[r2SCAN+SOC] MgLa7 (space group Fm-3m), neutral Mg-site vacancy, 32-atom simulation cell, Mg-rich chemical potentials: formation energy = 1.9 eV
[hybrid DFT (HSE06)] LiZr3 (space group I4/mmm), neutral Li-site vacancy, 32-atom simulation cell, Zr-rich chemical potentials (remark: doubtful: it includes the strain energy of another functional's geometry): formation energy = 2.7 eV
[DFT (PBEsol)] Nb3Cu (space group P4/nmm), neutral Nb-site vacancy (next to 5 Cu and 4 Nb), 32-atom simulation cell, Cu-rich chemical potentials: formation energy = 2.8 eV
[hybrid DFT (HSE06)] Mg3In (space group P6_3/mmc), neutral Mg-site vacancy, 24-atom simulation cell, In-rich chemical potentials (remark: doubtful: it includes the strain energy of another functional's geometry): formation energy = 0.4 eV
[hybrid DFT (HSE06)] Hf2PdAg3 (space group P4mm), neutral Ag-on-Hf antisite defect (next to 9 Ag and 1 Pd), 24-atom supercell, referenced to the pure elements (remark: doubtful: it includes the strain energy of another functional's geometry): formation energy = 0.4 eV
[r2SCAN+D3(BJ)] SnTiF6 (space group C2/c), neutral Sn-on-Ti antisite defect, 48-atom supercell, referenced to the pure elements: formation energy = 4.7 eV
[DFT (PBEsol)] Ca2IrRh3 (space group R-3m), neutral Ir-site vacancy, 24-atom supercell, referenced to the pure elements: formation energy = 1.5 eV
[PET-OMat-S (machine-learned potential)] Ba3AlSn2O9 (space group P-3m1), neutral interstitial H, 30-atom supercell, referenced to the pure elements: formation energy = -1.6 eV
[DFT (r2SCAN)] Sc2Ir3Sn2 (space group R3m), neutral Ir-site vacancy (site 3 of 3), 28-atom supercell, referenced to the pure elements: formation energy = 0.9 eV
[hybrid DFT (HSE06)] UAsS (space group P4/nmm), neutral S-site vacancy, 24-atom supercell, referenced to the pure elements (remark: doubtful: it includes the strain energy of another functional's geometry): formation energy = 4.1 eV
[BEEF-vdW] ordered Sc0.5Al0.5N (space group P4mm), neutral Al-on-Sc antisite defect (site 1 of 3), 48-atom supercell, referenced to the pure elements (remark: doubtful: it includes the strain energy of another functional's geometry): formation energy = 0.9 eV
[r2SCAN+D3(BJ)] Ga7P3AsSb3 (space group Cm), neutral interstitial O, 42-atom supercell, referenced to the pure elements: formation energy = -2.1 eV